Computed values

Crystal  Symmetry  Method  Result
Sr3In8Sn3  Immm, no. 71  r2SCAN  shortest In–In distance 2.85 Å; distance between the nearest indium and tin atoms 3.01 Å; distance between the nearest strontium and tin atoms 3.54 Å; distance between the nearest strontium and indium atoms 3.62 Å
CaY2CSb  P4/mmm, no. 123  r2SCAN  distance between the nearest yttrium and carbon atoms 2.44 Å; distance between the nearest calcium and carbon atoms 2.48 Å; distance between the nearest calcium and antimony atoms 3.44 Å
Ta2Pd3S8  Pbam  r2SCAN  distance between the nearest palladium and sulfur atoms 2.33 Å; distance between the nearest tantalum and sulfur atoms 2.43 Å
RbPbCuS2  P2/c, no. 13  r²SCAN+rVV10  distance between the nearest copper and sulfur atoms 2.14 Å; distance between the nearest lead and sulfur atoms 2.75 Å; distance between the nearest rubidium and sulfur atoms 3.36 Å
Y3Cu2In4  C2/m, no. 12  r2SCAN  distance between the nearest copper and indium atoms 2.62 Å; distance between the nearest yttrium and indium atoms 3.09 Å; distance between the nearest yttrium and copper atoms 3.10 Å
Li3Pm2TbSe6  C2/m, no. 12  r2SCAN  distance between the nearest lithium and selenium atoms 2.84 Å; distance between the nearest terbium and selenium atoms 2.87 Å; distance between the nearest promethium and selenium atoms 2.93 Å
C5H12N8O8  I-4, no. 82  r²SCAN+rVV10  distance between the nearest hydrogen and nitrogen atoms 1.02 Å; distance between the nearest carbon and hydrogen atoms 1.09 Å; distance between the nearest oxygen and nitrogen atoms 1.23 Å; shortest C–C distance 1.54 Å
CuCd2(AsO4)2  P-1, no. 2  r²SCAN+U  distance between the nearest arsenic and oxygen atoms 1.67 Å; distance between the nearest copper and oxygen atoms 1.93 Å; distance between the nearest cadmium and oxygen atoms 2.25 Å
ScZrCo  Cm  r2SCAN  distance between the nearest scandium and cobalt atoms 2.59 Å; distance between the nearest zirconium and cobalt atoms 2.62 Å
NaPt3O6  Cmmm, no. 65  r2SCAN  distance between the nearest platinum and oxygen atoms 1.97 Å; distance between the nearest sodium and oxygen atoms 2.36 Å
C26H22N4O4  P-1  r²SCAN+rVV10  distance between the nearest hydrogen and oxygen atoms 1.02 Å; distance between the nearest carbon and hydrogen atoms 1.08 Å; distance between the nearest carbon and oxygen atoms 1.22 Å; distance between the nearest carbon and nitrogen atoms 1.29 Å; shortest C–C distance 1.38 Å
PuPoO4  I41/amd, no. 141  r²SCAN+U  distance between the nearest polonium and oxygen atoms 2.35 Å; distance between the nearest plutonium and oxygen atoms 2.35 Å
MgNiPtZn  I-4m2, no. 119  r2SCAN  distance between the nearest magnesium and nickel atoms 2.63 Å; distance between the nearest magnesium and platinum atoms 2.63 Å; distance between the nearest nickel and zinc atoms 2.63 Å
Li3PtO4  P2/c, no. 13  r2SCAN  distance between the nearest platinum and oxygen atoms 1.94 Å; distance between the nearest lithium and oxygen atoms 2.01 Å
Y5TiAs6  C2/m, no. 12  r2SCAN  distance between the nearest titanium and arsenic atoms 2.72 Å; distance between the nearest yttrium and arsenic atoms 2.86 Å
Mg8AuGa2  Immm, no. 71  r2SCAN  distance between the nearest magnesium and gold atoms 2.79 Å; distance between the nearest magnesium and gallium atoms 2.82 Å; shortest Mg–Mg distance 2.94 Å